At the ωB97M-V//ωB97X-D3(BJ) level, the gas-phase dissociation SnH2(tBu)⁻ → SnH(tBu)⁻ + H (remark: not checked against measurements) shows a D(0 K) of 2.82 eV.
According to transition-state theory on rev-vdW-DF2//r2SCAN+rVV10, Mo(CO)6 adsorbed on a full inhibitor layer of 2,2,6,6-tetramethyl-3,5-heptanedione (enol) (bound by Hthd + OH* → C11H19O2* + H2O; 1.8 per nm²), less one molecule per cell, on amorphous Al2O3 with 7.2 OH/nm² (1.11 nm² cell, gas at 10 Pa) (remark: not checked against measurements; one patch of a glass that a learned potential made; the slab has a lower form; with estimated vibrations) has a log10 of the equilibrium fractional coverage by the intact molecule at 250 °C, ignoring reactions of -8.0.
According to DFT (PBEsol), wurtzite Al0.75Sc0.25N containing 8.33 at.% gallium relative to total cations ((0001) film at -2% biaxial strain, one quasi-random Al32Sc12Ga4N48 cell, uniform polarization reversal through the layered hexagonal structure) (remark: the same calculation in r2SCAN+rVV10 missed its lab check; real films switch at far lower fields) has an intrinsic coercive field from max. dE/dP along the path, forward switching of 33.5 MV/cm and an intrinsic coercive field for backward switching, from the steepest slope of the energy path of 33.0 MV/cm.
At the PBE0-D3(BJ)//ωB97X-D3(BJ) level, the gas-phase dipolar dissociation e⁻ + W(CO)2(NH3) → W(CO)2⁻ + NH3⁺ + e⁻ (remark: not checked against measurements) shows a 0 K thermochemical threshold energy of 9.91 eV.
At the transition-state theory on rev-vdW-DF2//r2SCAN+rVV10 level, the reaction HfCp(NMe2)3 → C11H22HfN3* + H* (by C-H scission; HfCp(NMe2)3 = (cyclopentadienyl)tris(dimethylamido)hafnium) at a full inhibitor layer of diethyl sulfide (bound by Et2S → C2H5S* + C2H5*; 2.7 per nm²), less one molecule per cell, on bare W(110) (1.48 nm² cell, gas at 10 Pa) (remark: not checked against measurements; an unconfirmed saddle; assumes that the H is carried off; the inhibitors move aside, over an unknown barrier; with estimated vibrations) shows a log10 of the net rate per site in s⁻¹ at 150 °C, for this reaction in the absence of competing ones of 1.6, a log10 of the net rate per site in s⁻¹ at 250 °C, for this reaction in the absence of competing ones of -0.1 and a log10 of the net rate per site in s⁻¹ at 350 °C, for this reaction in the absence of competing ones of -1.2.
According to scalar-relativistic CCSD(T), the scandium–rubidium neutral-atom pair in isolation (lowest electronic state found, head-on collision, by centre-of-mass energy) (remark: not checked against measurements) has a distance of closest approach r0 at E = 1 eV of 2.601 Å, a distance of closest approach r0 at E = 3 eV of 2.142 Å, a distance of closest approach r0 at E = 10 eV of 1.755 Å, a distance of closest approach r0 at E = 30 eV of 1.426 Å, a distance of closest approach r0 at E = 100 eV of 1.086 Å and a distance of closest approach r0 at E = 300 eV of 0.816 Å.
At the DFT (r2SCAN) level, an O atom (bonded to 2 Ga and 1 Zn at 1.83 to 1.99 Å) (the higher in coupling of 2 such) in a-Ga-Zn-O (cation ratio Ga:Zn = 5:1) (defect-free, quenched sample 2) (remark: such values missed their lab check; a learned potential made the glass) shows an oxygen-17 quadrupolar coupling C_Q of 5.44 MHz and an EFG asymmetry parameter η of 0.45.
At the ωB97M-V//ωB97X-D3(BJ) level, the gas-phase dissociative ionization e⁻ + CClI3 → CClI2 + I⁺ + 2 e⁻ shows a 0 K thermochemical threshold energy of 11.87 eV.
At the PBEsol ΔSCF on r2SCAN+rVV10 geometries level, a surface Co atom (bonded to 7 Si, and to Mo of the adsorbate; 0.2 Å below the adsorbate-free surface's top heavy atom) beside reacted MoF6 (split into F4Mo (on Co and Si) and 2 × F (on Si)) on (111)-oriented CoSi2 with a bare surface ending in the atomic planes Si, Co, Si (coverage 0.91 per nm²) (remark: its lab check passed, but had no case like this; other products may be lower) shows a cobalt 2p3/2 core-electron binding energy shift (ΔCEBE) from the same level in the substrate of 0.52 eV.
At the r2SCAN+rVV10 level, the band of the bend of OH bonded to three La (mixed with the skeletal bend at OH bonded to three La; antisymmetric La-O stretch of OH bonded to three La; the 6th highest in wavenumber of 6 such; 10 modes per cell) on La2O3(0001) (hexagonal, hydroxylated, 10.0 OH/nm²) (1.2 nm² cell) (remark: such values missed their lab check in r2SCAN+rVV10; one of several forms of this termination; less sure, as it couples to atoms that were held) shows a harmonic band position averaged over modes with intensities as weights of 397 cm^-1 and a harmonic wavenumber after deuteration (H → D) of 323 cm^-1.
According to DFT (r2SCAN), an O atom (bonded to 3 In and 1 Ga; to 2 In and 2 Ga without the defect; 3.56 Å from the defect) at interstitial H (charge -1; as a hydroxyl; nearest metals In at 2.5 Å, In at 2.7 Å, Ga at 2.9 Å, In at 3.0 Å and Ga at 3.0 Å) in low-density non-crystalline InGaZnO4 (mass density 5.53 g/cm³) (remark: such values missed their lab check; a learned potential made the glass; it may ionize in a larger cell; metals trap two of the electrons, and in HSE06 such forms are almost never as stable as charge +1) has an oxygen-17 quadrupolar coupling C_Q of 3.61 MHz and an EFG asymmetry parameter η of 0.56.
According to DFT (r2SCAN), an O₂Si≡Si• centre near the SiO2/Si(110) interface (1.4 Å into the amorphous SiO2 from interface 1, total charge 0, reaction: Si• + HCl → Si-Cl + H) (remark: one path at one site in one model; not checked against measurements) has an initial-state energy relative to the isolated neutral dangling bond and gas-phase HCl of 0.39 eV, a transition-state energy relative to the isolated neutral dangling bond and gas-phase HCl of 0.99 eV, a ΔEFS vs. DB⁰ + HCl(g) of 0.36 eV and an E(separated products) − E(separated reactants) of 0.39 eV.
According to hybrid DFT (HSE06), a vacancy of In next to a vacancy of P in zinc-blende InP [F-43m] (charge +1, spin 1/2, about Cs symmetry, nucleus: In with 4 P at 2.53 to 2.58 Å, 2.55 Å from the atom with the most spin, mean of 2 alike) (remark: the isotropic part lacks core polarization) has an isotropic part of the ¹¹⁵In hyperfine interaction of -111 MHz and an anisotropic ¹¹⁵In hyperfine interaction constant b (A∥ = a + 2b) of 4.16 MHz.
According to DFT (r2SCAN), hydrogen-occupied oxygen vacancy (one H) in a-In-Ga-Sn-O, metal atomic ratio In:Ga:Sn = 4:1:1 (charge +1, with H bonded to Ga at 1.77 Å, In at 1.90 Å, and 2.46 Å from the nearest O) (remark: a learned potential made the glass; this method's wavenumbers just missed their lab check) has a highest hydrogen mode frequency, harmonic of 1399 cm^-1 and a net charge on H by Bader partitioning of -0.47 e.
At the PBE0-D3(BJ) on r2SCAN+rVV10 geometries level, the reaction In-O + H2O → In-OH + H-O of one molecule with one In-O bond in In2O3 with an amorphous structure (at one 2.23 Å bond picked as typical, with the attacked In bonded to 6 O, and the leaving O to 4 In at angles of 101°, 103° and 114° to the bond) (remark: the same calculation in r2SCAN+rVV10 missed its lab check on reaction energies; a learned potential made the glass; other bonds change too; the search is unsure in glasses with a metal; includes a lasting rearrangement of the glass) shows an energy of reaction from the separated gas molecule and glass, negative when energetically favored of 0.54 eV.
According to r2SCAN+rVV10, a free-standing (111) slab of polar orthorhombic (Pca21) HfO2 with 5 cation layers (polar axis c, with 2 H2O taken up on each face per 45 Å² cell) (remark: not checked against measurements) has an average bond length in cation layer 1 from the positive polar surface of 2.102 Å, an average bond length in cation layer 2 from the positive polar surface of 2.114 Å, an average bond length in cation layer 3 from the positive polar surface of 2.119 Å, an average bond length in cation layer 4 from the positive polar surface of 2.121 Å and an average bond length in cation layer 5 from the positive polar surface of 2.119 Å.